Calculations on a Se-for-Sb substitution (next to 3 Al and 1 Ga) in AlGa3AsSb3 (P3m1) (8.33% Se) with PBE yield a unit cell dimension a of 4.305 Å, a c of 14.11 Å, an average of the 4 shortest interatomic distances from the doping site of 2.661 Å and a change in cell volume per atom of -0.572 %.

With PBE+D3(BJ), we obtain for HfSeTe (P-3m1) a unit cell dimension a of 3.797 Å, a c of 12.71 Å, a ρ of 8.057 g/cm³, an average nearest-neighbour interatomic distance of 2.735 Å and an avg. interlayer spacing of 6.355 Å.

With r²SCAN+D3(BJ), we obtain for an Al-for-Sn substitution (site 2 of 2) in Sn2Zr2S7Se (P3m1) (1 in 6) a unit cell dimension a of 3.673 Å, a c of 23.24 Å, an average of the 6 shortest interatomic distances from the doping site of 2.450 Å and a change in cell volume per atom of -2.921 %.

With PBEsol, we obtain for a Sn-for-Ga substitution in ZnGaInO4 (R3m) (1 in 4) a unit cell dimension a of 3.364 Å, a c of 26.01 Å, an average of the 5 shortest interatomic distances from the doping site of 2.039 Å and a change in cell volume per atom of 3.676 %.